With HSE06 on r2SCAN geometries, we obtain for an O atom (bonded to 3 Ga; 2.67 Å from the defect) at an O vacancy (charge 0; the missing O was bonded to 3 Ga; nearest metals Ga at 1.4 Å, Ga at 1.6 Å, Ga at 2.3 Å, Ga at 3.4 Å and Zn at 3.4 Å) in amorphous gallium zinc oxide with an atomic Ga:Zn ratio of 2:1 (remark: such values missed their lab check; a learned potential made the glass) a C_Q(¹⁷O) of 5.89 MHz.
With rev-vdW-DF2 on r2SCAN+rVV10 geometries, we obtain for one HF molecule in a-BN (sp²) (at one cell's lowest site, centred 2.67 Å from the nearest atom of the undisturbed glass, closest contact H to N 1.68 Å) (remark: not checked against measurements; the glass is a bond-switching model; for the intact gas, which may also react with the glass) a binding energy of the dissolved species in the host (free gas as zero, negative if bound) of -0.52 eV.
With LAK + Boltzmann transport with a constant mean free path, we obtain for alpha-Ga (r2SCAN structure, axes a < c < b) (remark: the same calculation in r2SCAN missed its lab check; a component's sign depends on the scattering that is assumed; so anisotropic that a polycrystal's value can lie far from the mean) a weak-field ordinary Hall coefficient at 295 K with the magnetic field along the a axis of -0.473 ×10⁻¹⁰ m³/C, a low-field ordinary Hall constant at 295 K for a field applied along the b direction (positive if hole-like) of 3.27 ×10⁻¹⁰ m³/C, an ordinary Hall resistivity per unit field ρ_H/B at 295 K for weak B along c (negative for electron-like conduction) of -7.47 ×10⁻¹⁰ m³/C and a direction-averaged ordinary low-field Hall coefficient R_H at 295 K (negative for electrons) of -1.56 ×10⁻¹⁰ m³/C.
With PBE0-D3(BJ) on r2SCAN+rVV10 geometries, we obtain for one HCl molecule in glassy Si4O5N2 (at one cell's lowest site, centred 2.76 Å from the nearest atom of the undisturbed glass, closest contact H to O 1.61 Å) (remark: not checked against measurements; a learned potential made the glass; for the intact gas, which may also react with the glass) a binding energy of the dissolved species in the host (free gas as zero, negative if bound) of -0.27 eV.
Calculations on wurtzite GaN alloyed with Zn and Ti at 8.33% and 8.33% of the cation sites, respectively (stress-free, one quasi-random Ga40Zn4Ti4N48 cell) with HSE (remark: not checked against measurements) yield a low-frequency dielectric constant for E ⊥ c, clamped cell of 10.11 and an ε_zz (static, z ∥ c) at constant strain of 11.96.
Calculations on an O atom (bonded to 2 In and 2 Zn; 3.76 Å from the defect) at interstitial H (charge +1; as a hydroxyl; nearest metals Ga at 2.3 Å, Ga at 2.5 Å, Zn at 2.7 Å, Ga at 3.3 Å and In at 3.3 Å) in amorphous oxide with a metal composition of In:Ga:Zn = 2:1:2 with HSE06 on r2SCAN geometries (remark: such values missed their lab check; a learned potential made the glass; includes a lasting rearrangement of the glass) yield a C_Q(¹⁷O) of 1.89 MHz.
Calculations on the removal of one surface atom as NH3(g) on AlN(10-10), with one F on each top Al and one H on each top N, after adsorbing 1.1 HF per nm² (0.93 nm² cell) with rev-vdW-DF2//r2SCAN+rVV10 (remark: not checked against measurements; an upper bound) yield a ΔE_rem (minimum over sites found, any ligands supplied by the surface) of 2.29 eV.
Calculations on the reaction SiFI* → SiF* + I* on Ru/Si-terminated CsCl-type RuSi(110) with rev-vdW-DF2 (remark: not checked against measurements) yield a Δ_rE for separately adsorbed species of -0.37 eV.
Calculations on a dangling bond of Si3≡Si• type near the Si(001)/HfSiO4 interface (0.5 Å into the Si from interface 2, the lower (001) face of Si against HfSiO4, total charge 0, reaction: Si• + H2 → Si-H + H) with r2SCAN + transition-state theory with a kT/h prefactor (remark: one path at one site in one model; the released atom ends up bonded, not free; an end point may not be fully relaxed; more than one step, with one saddle converged; the same calculation in HSE06 missed its lab check) yield a log10 of the forward rate constant (s⁻¹) from the ZPE-corrected barrier at 125 °C of 1.7 and a log10 of the forward rate constant (s⁻¹) from the ZPE-corrected barrier at 400 °C of 6.5.
Calculations on the electron-induced heterolytic dissociation AlH(NH3) → AlH⁻ + NH3⁺ in the gas phase with PBE0-D3(BJ)//ωB97X-D3(BJ) (remark: not checked against measurements) yield a thermochemical threshold E_th(0 K) of 10.27 eV.
With r²SCAN, we obtain for an O vacancy holding one H in amorphous Ga-Zn oxide (Ga:Zn = 1:5) (charge 0, with H bonded to Zn at 1.71 Å, Zn at 1.72 Å, and 2.60 Å from the nearest O) (remark: a learned potential made the glass) a Bader charge of H of -0.47 e.
Calculations on the reaction chain-C6* → CCCCC* + C* on Al/Rh-terminated RhAl(110) (chain-C6: a chain of bare carbon atoms) with optB88-vdW//rev-vdW-DF2 (remark: the same calculation in rev-vdW-DF2 missed its lab check) yield an activation energy from the adsorbed reactant of 2.50 eV.
Calculations on the reaction Ru(EtCp)2 → C14H17Ru* + H* (by C-H scission; Ru(EtCp)2 = bis(ethylcyclopentadienyl)ruthenium) at a full inhibitor layer of ethanethiol (bound by EtSH → C2H5S* + ½ H2; 6.1 per nm²), less one molecule per cell, on clean (111) surface of copper (1.48 nm² cell, gas at 10 Pa) with transition-state theory on rev-vdW-DF2//r2SCAN+rVV10 (remark: not checked against measurements; assumes that the H is carried off; with estimated vibrations) yield a log₁₀ of the net reaction rate per surface site (s⁻¹) at 150 °C, side reactions ignored of -11.0, a log₁₀ of the net reaction rate per surface site (s⁻¹) at 250 °C, side reactions ignored of -9.0 and a log₁₀ of the net reaction rate per surface site (s⁻¹) at 350 °C, side reactions ignored of -7.6.
With RPBE//rev-vdW-DF2, we obtain for the dissociation of adsorbed Ru(CO)4 into adsorbed Ru(CO)3 and CO on the Al-terminated RuAl(100) surface (remark: this method puts whole depositions too far uphill) a Δ_rE for separately adsorbed species of -0.82 eV.
With r2SCAN + T-matrix and Boltzmann transport, we obtain for interstitial H in zinc-blende AlP (space group F-43m) (charge +1, no free-carrier scattering, 1e20 defects/cm³, 300 K, relaxation-time approximation) (remark: this method missed its lab check on dopants that give free carriers; the defect's scattering is probably a little low; rough, as an atom is too loosely held to be harmonic) an upper cutoff frequency for 50% of the cumulative phonon thermal conductivity of 4.3 THz and a phonon mean free path Λ corresponding to a normalized cumulative thermal conductivity of 50% of 51 nm.
With r2SCAN+rVV10, we obtain for gallium and tantalum co-doped Hf0.5Zr0.5O2, antipolar orthorhombic phase (Pbca), at 3.12% and 3.12% of cation sites, respectively (stress-free, one quasi-random Hf15Zr15GaTaO64 cell) an average volume per cation of 33.03 Å³.
With transition-state theory on r2SCAN+rVV10, we obtain for one H2 molecule in Si28B24N54C8H10 model of amorphous SiBCN with 8 at.% hydrogen (remark: not checked against measurements; the glass is a bond-switching model; for the intact gas, which may also react with the glass; uncertain by an order of magnitude or more; a real film may be far more permeable) a log10 permeability in mol/(m s Pa) at 25 °C (dilute-gas limit, median of 5 cells) of -20.7, a log10 permeability in mol/(m s Pa) at 200 °C (dilute-gas limit, median of 5 cells) of -17.9 and a log10 permeability in mol/(m s Pa) at 400 °C (dilute-gas limit, median of 5 cells) of -16.5.
Calculations on interstitial Al in wurtzite GaN (space group P63mc) with HSE (remark: a lower state may be missing; the host's gap may be too narrow; this method missed its lab check) yield a transition level (3+/1+) above E_v of 2.46 eV and a transition level (3+/1+) below E_c of 0.76 eV.
With r2SCAN+rVV10, we obtain for hexagonal wurtzite Zn0.67Mg0.33O with 6.25% oxygen deficiency in the form of uncompensated vacancies (stress-free, one quasi-random Zn32Mg16O45 cell, single domain) (remark: not checked against measurements) a piezoelectric coefficient e33 of 1.37 C/m2, a piezoelectric coefficient e31 of -0.55 C/m2, a piezoelectric coefficient e15 of -0.38 C/m2 and an e31,f of -1.29 C/m2.
With r2SCAN+rVV10, we obtain for the etch step (*Ge)(*GeH)(*Si)SiF + HF(g) → (*Ge)(*Si)SiF2 + *GeH2 (HF breaking the Si-Ge dimer bond) on Si0.5Ge0.5(100)-(2×1) with its dimer atoms each bearing one H (at a site where one Si atom starts bonded to F at 1.61, Si at 2.36, Ge at 2.39, Ge at 2.45 Å, 1.22 nm² cell) (remark: this method missed its lab check on barriers; one random arrangement of the alloy) an activation energy E_a, referenced to the adsorbed state of 1.37 eV, a relative energy of the transition state, with the separated reactants as zero of 0.99 eV and a reverse activation energy of 2.51 eV.
Calculations on the reaction O-H* + AlMe2(OiPr) → O-AlMe(OiPr)* + CH4 (AlMe2(OiPr) = isopropoxodimethylaluminium) at a full inhibitor layer of (dimethylamino)trimethylsilane (bound by SiMe3(NMe2) + H* → SiC3H9* + C2H7N; 2.7 per nm²) on a-Al2O3 with a surface OH coverage of 7.2 per nm² (1.11 nm² cell, gas at 10 Pa) with transition-state theory on r2SCAN+rVV10 (remark: not checked against measurements; one patch of a glass that a learned potential made; the slab has a lower form; with estimated vibrations) yield a log₁₀ of the net reaction rate per surface site (s⁻¹) at 150 °C, side reactions ignored of -5.1, a log₁₀ of the net reaction rate per surface site (s⁻¹) at 250 °C, side reactions ignored of -5.2 and a log₁₀ of the net reaction rate per surface site (s⁻¹) at 350 °C, side reactions ignored of -5.3.
With RPBE, we obtain for Mo (space group No. 229) (in biaxial tension in (110), equal strains in the plane, free along its normal) (remark: not checked against measurements) an ideal biaxial strength (first maximum of the true stress) of 21.4 GPa and a biaxial engineering strain at peak stress of 10 %.
With r2SCAN on r2SCAN+rVV10 geometries, we obtain for a surface Si atom (bonded to 3 Si, and to Sn of the adsorbate; 0.3 Å below the adsorbate-free surface's top heavy atom) beside reacted SnCl4 (split into Cl2Sn (on Si) and 2 × Cl (on Si)) on pristine p(2×2)-reconstructed Si(100) with buckled dimers (coverage 0.85 per nm²) (remark: other products may be lower) a Si Bader charge (ground state) of -0.14 e and a Si Bader charge (core-hole state, incl. hole charge) of -1.28 e.
Calculations on the gas-phase ion-pair formation e⁻ + CuCl(vtms) → CuCl⁻ + SiMe3(vinyl)⁺ + e⁻ (vtms: vinyltrimethylsilane) with B2GP-PLYP-D3(BJ)//ωB97X-D3(BJ) (remark: not checked against measurements) yield a thermochemical threshold E_th(0 K) of 9.78 eV.
Calculations on SiMe3(NMe2) adsorbed on bare rutile SnO2(110) (coverage 0.78 per nm², intact) with r2SCAN+rVV10 (remark: at best metastable, as a reacted form is lower in r2SCAN+rVV10) yield a net charge of the adsorbed species by Bader partitioning of 0.23 e and an adsorption-induced vacuum level shift of -1.34 eV.
With r2SCAN + T-matrix and Boltzmann transport, we obtain for Be on Si's site in β-Si3N4 (space group P63/m) (charge -2, no free-carrier scattering, 1e20 defects/cm³, averaged over directions) (remark: this method missed its lab check on dopants that give free carriers; the change in the bonds probably reaches beyond the atoms calculated; this method makes the pure crystal's conductivity far too high) a lattice thermal conductivity at 300 K with defect scattering from the mass difference only of 179 W m⁻¹ K⁻¹.
Calculations on polar orthorhombic (Pca21) Hf0.5Zr0.5O2 with Bi on 12.5% of the cation sites and compensating vacancies on 3.12% of the O sites (stress-free, one quasi-random Hf14Zr14Bi4O62 cell, uniform polarization reversal through the tetragonal structure) with HSE06 on r2SCAN+rVV10 geometries yield a calculated electronic band gap (at the transition state) of 3.26 eV.
Calculations on fcc Ir Σ5 (001) twist grain boundary containing Cl (one solute atom per 0.74 nm²) with RPBE (remark: only its sign in r2SCAN was checked against measurements) yield a Rice-Wang strengthening energy per solute atom (positive = strengthening, negative = embrittling), solute in its most stable site on either fracture surface of -4.43 eV.
With PBEsol on rescaled r2SCAN geometries (VASP), we obtain for interstitial He atom at an intrinsic stacking fault (ISF) on (111) in InAs (space group No. 216) (charge 0) (remark: not checked against measurements) a segregation energy for the most stable site in the planar fault, with negative values meaning binding of -0.143 eV.
Calculations on gaseous MgCp(NCO) with PBE0-D3(BJ) yield an electric dipole moment of 4.60 D, an ε_HOMO of -7.37 eV, a calculated H-L gap of 6.59 eV, a zero point energy of 255.6 kJ mol⁻¹, an absolute entropy at 298 K (standard state) of 370 J/(mol K) and an ω of the strongest IR band (harmonic) of 2358 1/cm.
Calculations on Ba2NiSi3 (space group No. 189) (r2SCAN structure) with r2SCAN + Boltzmann transport with a constant mean free path (remark: this method missed its lab check; the mean Hall coefficient's sign depends on the scattering that is assumed; so anisotropic that a polycrystal's value can lie far from the mean) yield a weak-field ordinary Hall coefficient at 295 K with the magnetic field along the a axis of -1.41 ×10⁻¹⁰ m³/C, an ordinary Hall resistivity per unit field ρ_H/B at 295 K for weak B along c (negative for electron-like conduction) of -12.5 ×10⁻¹⁰ m³/C and a direction-averaged ordinary low-field Hall coefficient R_H at 295 K (negative for electrons) of -5.12 ×10⁻¹⁰ m³/C.
Calculations on the In_Ni defect in NiSi (space group No. 62) (rich limits set by the pure elements or spontaneous vacancies, ignoring other compounds) with r²SCAN (remark: not checked against measurements) yield an E_sol(In), Ni-rich, μ_In = E_bulk(In) of 4.04 eV and an E_sol(In), Si-rich, μ_In = E_bulk(In) of 3.09 eV.